Relaxed structures from a DFT study of these cases:
- bis(dimethylamino)dimethylsilane adsorbed on wurtzite CoO(0001) with 5.7 bridging OH per nm² (a model of cobalt's native oxide)
- the reaction SiMe2(NMe2)2 → SiMe2(NMe2)* + NMe2* (SiMe2(NMe2)2 = bis(dimethylamino)dimethylsilane) on wurtzite CoO(0001) with 5.7 bridging OH per nm² (a model of cobalt's native oxide)
- the reaction O-H* + SiMe2(NMe2)2 → O-SiMe2(NMe2)* + HNMe2 (SiMe2(NMe2)2 = bis(dimethylamino)dimethylsilane) on wurtzite CoO(0001) with 5.7 bridging OH per nm² (a model of cobalt's native oxide)

They can include metastable forms and reference structures, such as a clean host or a free molecule. Learned potentials proposed many of the starting structures, and made any amorphous part.

A slab (C4Co48H27NO56Si), relaxed in r2SCAN+rVV10 with the first 40 atoms held:
137
Lattice="12.7368 0 0 -6.3684 11.0304 0 0 0 30" pbc="T T F"
H 1.754 0.906 6
H 8.122 0.905 6.001
H 0.161 3.662 6
H 6.529 3.664 6.001
H -1.429 6.42 6.001
H 4.937 6.42 6
H -3.023 9.176 6.001
H 3.343 9.177 6.001
O 1.616 0.841 6.953
O 7.983 0.842 6.953
O 4.662 0.851 7.036
O 11.029 0.853 7.035
O 0.023 3.599 6.952
O 3.07 3.609 7.035
O 6.391 3.6 6.953
O 9.437 3.61 7.036
O -1.568 6.356 6.953
O 1.477 6.366 7.035
O 4.799 6.357 6.953
O 7.845 6.368 7.035
O -3.161 9.113 6.953
O -0.115 9.124 7.035
O 3.206 9.114 6.953
O 6.253 9.125 7.036
Co -0.131 1.685 7.573
Co 6.237 1.686 7.574
Co -1.722 4.443 7.574
Co 4.645 4.444 7.575
Co -3.314 7.199 7.574
Co 3.053 7.201 7.575
Co -4.906 9.958 7.574
Co 1.461 9.959 7.574
Co 3.227 1.888 7.74
Co 9.595 1.89 7.74
Co 1.635 4.645 7.739
Co 8.002 4.647 7.74
Co 0.044 7.403 7.741
Co 6.411 7.405 7.74
Co -1.549 10.16 7.74
Co 4.818 10.162 7.739
O 6.351 1.788 9.521
O -0.077 1.903 9.511
O 4.75 4.539 9.509
O -1.666 4.673 9.504
O 3.159 7.301 9.51
O -3.284 7.403 9.52
O 1.569 10.063 9.518
O -4.856 10.169 9.513
O 3.249 1.789 9.703
O 9.54 1.916 9.703
O 1.651 4.557 9.701
O 7.941 4.681 9.696
O 0.066 7.319 9.705
O 6.376 7.428 9.704
O -1.534 10.064 9.707
O 4.774 10.187 9.7
Co 7.948 0.871 10.145
Co 1.522 0.985 10.132
Co 6.358 3.641 10.142
Co -0.074 3.751 10.134
Co 4.772 6.394 10.105
Co -1.666 6.518 10.131
Co 3.176 9.148 10.125
Co -3.259 9.25 10.14
Co 4.834 0.871 10.395
Co 11.135 1.006 10.378
Co 3.235 3.631 10.382
Co 9.537 3.784 10.366
Co 1.647 6.393 10.395
Co 7.942 6.506 10.442
Co 0.055 9.151 10.404
Co 6.359 9.273 10.395
O 1.432 1.082 12.048
O 6.419 3.466 12.043
O -0.165 3.853 12.049
O 4.838 6.205 12.004
O -1.741 6.64 12.045
O 3.253 8.948 12.024
O 8.039 0.697 12.073
O -3.346 9.352 12.058
O 9.512 3.871 12.338
O 4.909 0.77 12.403
O 11.099 1.057 12.377
O 3.283 3.523 12.376
O 1.713 6.298 12.395
O 7.903 6.523 12.439
O 0.143 9.073 12.404
O 6.316 9.325 12.392
Co 6.558 1.72 12.789
Co 9.404 1.951 12.763
Co -0.034 2.073 12.832
Co 4.922 4.465 12.828
Co -1.633 4.857 12.824
Co 3.379 7.205 12.842
Co -4.818 10.336 12.848
Co 3.173 1.628 12.865
Co 1.572 4.4 12.875
Co -0.006 7.17 12.879
Co 6.189 7.397 12.863
Co -3.242 7.569 12.853
Co -1.604 9.897 12.878
Co 1.814 9.968 12.885
Co 4.599 10.169 12.866
Co 7.768 4.584 13.06
O 7.973 2.485 14.121
O 2.532 0.348 14.242
O 0.93 3.106 14.243
O -0.657 5.871 14.238
O -2.248 8.61 14.245
O 6.188 4.87 14.271
O 4.75 7.5 14.256
O 3.205 10.231 14.261
H 5.975 5.682 14.749
H 1.522 2.61 14.82
H -0.076 5.368 14.82
H -1.673 8.114 14.838
H 4.599 8.279 14.805
H -3.255 10.888 14.833
H 3.125 10.994 14.883
H 10.715 2.632 15.051
H 11.513 1.2 15.708
Si 8.042 2.328 15.748
H 6.438 0.445 15.943
C 10.741 1.951 15.91
H 5.637 2.02 15.979
N 9.44 1.317 16.108
H 9.075 4.557 16.087
C 6.505 1.462 16.343
H 7.37 4.575 16.533
C 8.283 3.981 16.576
H 11.059 2.54 16.782
H 3.868 10.773 17.247
C 9.444 0.496 17.313
H 6.429 1.406 17.431
H 2.127 11.001 17.419
H 8.567 3.855 17.625
H 9.622 1.086 18.225

A slab (C4Co48H27NO56Si), relaxed in r2SCAN+rVV10 with the first 40 atoms held:
137
Lattice="12.7368 0 0 -6.3684 11.0304 0 0 0 30" pbc="T T F"
H 1.754 0.906 6
H 8.122 0.905 6.001
H 0.161 3.662 6
H 6.529 3.664 6.001
H -1.429 6.42 6.001
H 4.937 6.42 6
H -3.023 9.176 6.001
H 3.343 9.178 6.001
O 1.616 0.842 6.953
O 7.983 0.842 6.953
O 4.662 0.851 7.036
O 11.029 0.853 7.035
O 0.023 3.598 6.952
O 3.07 3.609 7.035
O 6.391 3.6 6.953
O 9.437 3.61 7.036
O -1.568 6.356 6.953
O 1.477 6.366 7.036
O 4.799 6.357 6.953
O 7.845 6.368 7.035
O -3.161 9.113 6.953
O -0.115 9.124 7.035
O 3.206 9.114 6.953
O 6.253 9.126 7.036
Co -0.131 1.685 7.573
Co 6.238 1.686 7.574
Co -1.722 4.443 7.574
Co 4.645 4.444 7.574
Co -3.314 7.199 7.574
Co 3.053 7.201 7.574
Co -4.906 9.958 7.574
Co 1.46 9.959 7.574
Co 3.228 1.888 7.74
Co 9.595 1.89 7.74
Co 1.635 4.645 7.739
Co 8.002 4.647 7.74
Co 0.044 7.403 7.741
Co 6.411 7.405 7.739
Co -1.55 10.16 7.74
Co 4.818 10.162 7.739
O 6.351 1.782 9.52
O -0.075 1.9 9.51
O 4.753 4.534 9.51
O -1.663 4.67 9.504
O 3.161 7.297 9.51
O -3.281 7.401 9.519
O 1.571 10.057 9.517
O -4.856 10.165 9.513
O 3.251 1.786 9.704
O 9.542 1.914 9.703
O 1.654 4.554 9.702
O 7.941 4.678 9.696
O 0.067 7.315 9.705
O 6.374 7.427 9.705
O -1.533 10.062 9.707
O 4.773 10.184 9.7
Co 7.949 0.866 10.142
Co 1.523 0.98 10.132
Co 6.359 3.635 10.142
Co -0.071 3.748 10.132
Co 4.772 6.388 10.11
Co -1.665 6.515 10.133
Co 3.177 9.144 10.128
Co -3.259 9.247 10.139
Co 4.836 0.868 10.398
Co 11.137 1.002 10.376
Co 3.238 3.627 10.383
Co 9.539 3.781 10.363
Co 1.649 6.39 10.396
Co 7.942 6.505 10.437
Co 0.056 9.148 10.402
Co 6.357 9.271 10.397
O 1.434 1.079 12.047
O 6.417 3.454 12.043
O -0.165 3.848 12.047
O 4.838 6.2 12.01
O -1.741 6.635 12.047
O 3.254 8.946 12.028
O 8.04 0.695 12.066
O -3.348 9.349 12.057
O 9.514 3.87 12.336
O 4.912 0.768 12.406
O 11.102 1.052 12.374
O 3.283 3.52 12.378
O 1.714 6.295 12.394
O 7.903 6.523 12.432
O 0.14 9.069 12.402
O 6.312 9.324 12.393
Co 6.562 1.712 12.809
Co 9.409 1.949 12.754
Co -0.034 2.069 12.832
Co 4.926 4.456 12.831
Co -1.631 4.853 12.825
Co 3.38 7.201 12.844
Co -4.821 10.333 12.846
Co 3.174 1.622 12.865
Co 1.57 4.393 12.872
Co -0.004 7.165 12.878
Co 6.19 7.396 12.861
Co -3.243 7.567 12.854
Co -1.604 9.893 12.876
Co 1.809 9.967 12.88
Co 4.594 10.167 12.875
Co 7.767 4.583 13.039
O 7.987 2.457 14.112
O 2.529 0.341 14.24
O 0.929 3.101 14.244
O -0.653 5.865 14.238
O -2.25 8.607 14.245
O 6.2 4.859 14.272
O 4.756 7.503 14.257
O 3.191 10.237 14.264
H 1.519 2.603 14.821
H -0.074 5.363 14.822
H 5.987 5.668 14.755
H -1.675 8.109 14.836
H 4.608 8.278 14.812
H -3.262 10.877 14.832
H 3.094 10.994 14.887
H 10.899 2.405 15.076
Si 8.182 2.485 15.737
H 9.611 4.525 15.68
H 11.479 0.904 15.798
C 10.815 1.762 15.958
N 9.437 1.318 16.148
H 5.81 2.676 16.193
H 7.962 4.91 16.18
H 6.288 0.975 16.265
C 8.762 4.176 16.279
C 6.584 1.99 16.548
H 11.197 2.333 16.817
C 9.317 0.494 17.345
H 9.088 4.165 17.324
H 3.614 10.658 17.267
H 8.299 0.123 17.452
H 6.613 2.045 17.638
H 9.588 1.04 18.261

A slab (C6Co48H34N2O56Si), relaxed in r2SCAN+rVV10 with the first 40 atoms held:
147
Lattice="12.7368 0 0 -6.3684 11.0304 0 0 0 30" pbc="T T F"
H 1.754 0.906 6.001
H 8.122 0.905 6.001
H 0.161 3.662 6
H 6.529 3.664 6.001
H -1.429 6.42 6.001
H 4.937 6.42 6.001
H -3.023 9.176 6.001
H 3.343 9.178 6.001
O 1.616 0.842 6.953
O 7.983 0.842 6.953
O 4.662 0.851 7.036
O 11.029 0.853 7.035
O 0.023 3.598 6.952
O 3.07 3.609 7.035
O 6.391 3.6 6.953
O 9.437 3.61 7.036
O -1.568 6.356 6.953
O 1.477 6.366 7.036
O 4.799 6.357 6.953
O 7.845 6.368 7.035
O -3.161 9.113 6.953
O -0.115 9.124 7.035
O 3.206 9.114 6.953
O 6.253 9.126 7.036
Co -0.131 1.685 7.573
Co 6.238 1.686 7.574
Co -1.722 4.443 7.574
Co 4.645 4.444 7.574
Co -3.314 7.199 7.574
Co 3.053 7.201 7.574
Co -4.906 9.958 7.574
Co 1.46 9.959 7.574
Co 3.228 1.888 7.74
Co 9.595 1.89 7.74
Co 1.635 4.645 7.739
Co 8.002 4.647 7.74
Co 0.044 7.403 7.741
Co 6.411 7.405 7.74
Co -1.55 10.16 7.74
Co 4.818 10.162 7.739
O 6.354 1.809 9.492
O -0.078 1.893 9.535
O 4.716 4.538 9.519
O 3.187 7.32 9.504
O -3.21 7.377 9.537
O 1.551 10.025 9.516
O -4.83 10.16 9.509
O -1.614 4.581 9.561
O 3.224 1.832 9.694
O 9.479 1.916 9.67
O 1.581 4.537 9.727
O 7.949 4.666 9.695
O 0.017 7.323 9.711
O 6.38 7.403 9.691
O -1.576 10.053 9.692
O 4.765 10.163 9.675
Co 7.92 0.845 10.117
Co 1.526 0.967 10.136
Co 6.339 3.648 10.115
Co 4.775 6.387 10.128
Co -1.648 6.423 10.218
Co -3.266 9.227 10.201
Co 3.172 9.159 10.165
Co 4.823 0.88 10.298
Co 11.074 0.987 10.296
Co -0.067 3.676 10.347
Co 1.641 6.408 10.308
Co 6.359 9.266 10.348
Co 3.193 3.658 10.41
Co 9.531 3.746 10.385
Co 7.97 6.508 10.383
Co 0.014 9.171 10.409
O 7.938 0.64 12.013
O 6.398 3.438 12.017
O 4.883 6.185 12.032
O 1.519 1.059 12.059
O 3.287 9.037 12.065
O -3.396 9.309 12.12
O 10.91 1.069 12.234
O -1.645 6.416 12.172
O 4.896 0.8 12.251
O 1.786 6.402 12.28
O 6.313 9.286 12.296
O 3.224 3.597 12.432
O -0.041 3.688 12.359
O 9.448 3.796 12.366
O 7.95 6.548 12.382
O 0.016 9.137 12.403
Co 3.214 1.666 12.746
Co 0.072 7.22 12.733
Co 6.499 1.684 12.815
Co -0.107 1.794 12.777
Co 9.254 1.874 12.814
Co 4.942 4.442 12.84
Co 7.749 4.646 12.839
Co 3.453 7.284 12.792
Co 6.246 7.419 12.827
Co -3.149 7.532 12.798
Co 1.747 9.954 12.862
Co 1.593 4.594 12.987
Co -1.632 4.662 13.017
Co -1.703 10.022 13.023
Co 4.665 10.218 13.007
Co -4.88 10.288 12.997
O 3.096 0.117 14.119
O -0.056 0.246 14.103
O 7.826 1.975 14.245
O 4.832 7.547 14.233
O 6.332 4.725 14.262
O -2.11 8.376 14.313
O 3.099 10.3 14.287
O -0.147 6.523 14.595
H 9.98 2.717 14.834
H 7.646 2.758 14.78
H 6.206 5.515 14.802
H -0.844 7.181 14.81
H 4.721 8.303 14.82
H 9.277 0.008 14.875
H 2.999 3.206 14.921
H 3.509 5.456 15.011
H -2.666 8.797 14.976
H -0.096 0.275 15.062
H 3.051 0.326 15.056
H -1.019 2.457 15.087
N -1.637 4.482 15.099
N 1.524 4.696 15.082
H 9.008 4.832 15.11
H 1.357 2.579 15.161
H 2.243 6.689 15.195
H -2.736 6.288 15.319
C 10.859 3.06 15.39
C 2.055 3.368 15.453
C 2.55 5.686 15.488
C -2.82 5.232 15.578
Si -0.098 5.213 15.893
H 10.66 2.877 16.45
H 2.256 3.281 16.524
H 2.715 5.667 16.574
H -2.94 5.14 16.666
H -1.069 7.352 16.867
C -0.273 6.654 17.141
H 0.649 7.244 17.121
H 0.126 2.857 17.152
C 0.009 3.922 17.351
H -0.894 4.041 17.959
H 0.838 4.224 18.002
H -0.44 6.334 18.17

A slab (Co48H16O56), relaxed in r2SCAN+rVV10 with the first 40 atoms held:
120
Lattice="12.7368 0 0 -6.3684 11.0304 0 0 0 30" pbc="T T F"
H 1.754 0.906 6.001
H 8.122 0.905 6.001
H 0.161 3.662 6
H 6.529 3.664 6.001
H -1.429 6.42 6.001
H 4.937 6.42 6.001
H -3.023 9.176 6.001
H 3.343 9.178 6.001
O 1.616 0.842 6.953
O 7.983 0.842 6.953
O 4.662 0.851 7.036
O 11.029 0.853 7.035
O 0.023 3.598 6.952
O 3.07 3.609 7.035
O 6.391 3.6 6.953
O 9.437 3.61 7.036
O -1.568 6.356 6.953
O 1.477 6.366 7.036
O 4.799 6.357 6.953
O 7.845 6.368 7.035
O -3.161 9.113 6.953
O -0.115 9.124 7.035
O 3.206 9.114 6.953
O 6.253 9.126 7.036
Co -0.131 1.685 7.573
Co 6.238 1.686 7.574
Co -1.722 4.443 7.574
Co 4.645 4.444 7.574
Co -3.314 7.199 7.574
Co 3.053 7.201 7.574
Co -4.906 9.958 7.574
Co 1.46 9.959 7.574
Co 3.228 1.888 7.74
Co 9.595 1.89 7.74
Co 1.635 4.645 7.739
Co 8.002 4.647 7.74
Co 0.044 7.403 7.741
Co 6.411 7.405 7.74
Co -1.55 10.16 7.74
Co 4.818 10.162 7.739
O -0.057 1.831 9.518
O 6.368 1.818 9.495
O 4.713 4.529 9.528
O -1.62 4.588 9.538
O 3.169 7.324 9.508
O -3.235 7.387 9.532
O 1.563 10.048 9.517
O -4.823 10.138 9.517
O 3.228 1.85 9.703
O 9.503 1.924 9.679
O 1.605 4.58 9.724
O 7.964 4.659 9.705
O 0.015 7.354 9.696
O 6.363 7.385 9.692
O -1.575 10.075 9.701
O 4.775 10.148 9.677
Co 7.936 0.861 10.136
Co 6.343 3.653 10.129
Co 4.75 6.383 10.134
Co 1.556 0.941 10.151
Co -0.047 3.647 10.205
Co -1.643 6.447 10.151
Co -3.252 9.228 10.222
Co 3.172 9.161 10.173
Co 4.833 0.903 10.315
Co 11.082 0.968 10.309
Co 3.189 3.669 10.438
Co 9.545 3.747 10.401
Co 1.617 6.454 10.35
Co 7.958 6.504 10.387
Co 0.024 9.187 10.414
Co 6.362 9.245 10.357
O 7.987 0.682 12.037
O 6.397 3.466 12.036
O 4.798 6.181 12.039
O 1.579 0.994 12.076
O -1.657 6.398 12.081
O 3.302 9.02 12.072
O 10.943 1.033 12.246
O -0.008 3.532 12.17
O -3.347 9.249 12.155
O 4.911 0.862 12.271
O 1.646 6.501 12.322
O 6.336 9.245 12.309
O 9.5 3.81 12.407
O 7.913 6.542 12.393
O 0.055 9.178 12.388
O 3.152 3.634 12.496
Co -0.058 1.713 12.785
Co 3.215 1.693 12.811
Co 6.541 1.717 12.836
Co -1.515 4.622 12.776
Co 1.484 4.629 12.828
Co 3.359 7.265 12.83
Co -3.148 7.449 12.774
Co 6.182 7.385 12.845
Co 9.329 1.888 12.864
Co 4.914 4.449 12.863
Co 7.765 4.646 12.877
Co 1.777 9.976 12.854
Co -0.093 7.307 13.021
Co -1.678 10.056 13.003
Co -4.842 10.233 13.018
Co 4.687 10.177 13.025
O 3.155 0.083 14.12
O -0.031 0.187 14.116
O -0.065 5.393 14.054
O -1.75 8.183 14.089
O 4.755 7.491 14.25
O 7.904 2.028 14.256
O 6.321 4.739 14.263
O 3.119 10.295 14.297
H 7.756 2.804 14.808
H 6.181 5.507 14.83
H 9.313 0.024 14.865
H 4.638 8.233 14.854
H -0.09 5.349 15.012
H -1.864 8.201 15.042
H 3.127 0.193 15.073
H -0.073 0.28 15.07
